DFT results

Cu3AlAs2 [P63/mmc]
functional: r2SCAN+rVV10
density: 6.53 g/cm^3
E_hull (compound itself excluded from the hull): 239 meV per atom
E_coh per atom: 3.67 eV/atom
total DOS at the Fermi energy: 0.50 per eV per atom

orthorhombic CsV2F6 [Imma]
functional: r2SCAN+U
density: 4.00 g/cm^3
E_hull (compound itself excluded from the hull): -35 meV per atom
total DOS at the Fermi energy: 0.18 per eV per atom

monoclinic Ti3S4F [P2_1/c]
functional: r2SCAN+rVV10
density: 3.56 g/cm^3
E_hull (compound itself excluded from the hull): 108 meV per atom
E_coh per atom: 5.39 eV/atom

tetragonal pentamolybdenum trisilicide
functional: r²SCAN
density: 8.23 g/cm^3
E_hull (compound itself excluded from the hull): -28 meV per atom
E_coh per atom: 5.67 eV/atom
total DOS at the Fermi energy: 0.50 per eV per atom
measured: density = 8.2 g/cm³ (D8m)

Mn5B3 [I4/mcm]
functional: r²SCAN
density: 7.00 g/cm^3
E_hull (compound itself excluded from the hull): 42 meV per atom
E_coh per atom: 4.65 eV/atom
total DOS at the Fermi energy: 0.39 per eV per atom

tetragonal NdCoAsO [P4/nmm]
functional: r²SCAN
density: 7.37 g/cm^3
E_hull (compound itself excluded from the hull): -36 meV per atom
total DOS at the Fermi energy: 0.23 per eV per atom

Ba2ZnCoO4 [Pmma]
functional: r2SCAN+U
density: 6.21 g/cm^3

orthorhombic Zn3HfS5 [Pmma]
functional: r2SCAN+rVV10
density: 4.94 g/cm^3
E_hull (compound itself excluded from the hull): 65 meV per atom
E_coh per atom: 4.20 eV/atom

trigonal BaZnSnSe4 [P3_1]
functional: r²SCAN
density: 4.90 g/cm^3
E_hull (compound itself excluded from the hull): -8 meV per atom
E_coh per atom: 3.56 eV/atom
measured: BaZnSnSe4 (orthorhombic): density = 5.081 g/cm³ (calculated from X-ray cell)

monoclinic Hf6Ge [C2/m]
functional: r²SCAN
density: 12.84 g/cm^3
E_hull (compound itself excluded from the hull): 56 meV per atom
E_coh per atom: 6.26 eV/atom
total DOS at the Fermi energy: 0.58 per eV per atom

monoclinic ThCu5Sb3 [P2_1/m]
functional: r2SCAN+rVV10
density: 9.00 g/cm^3
E_hull (compound itself excluded from the hull): 37 meV per atom
E_coh per atom: 4.22 eV/atom
total DOS at the Fermi energy: 0.31 per eV per atom

monoclinic Sr3Y2Si3 [Pc]
functional: r²SCAN
density: 3.57 g/cm^3
E_hull (compound itself excluded from the hull): 33 meV per atom
E_coh per atom: 4.05 eV/atom
total DOS at the Fermi energy: 0.30 per eV per atom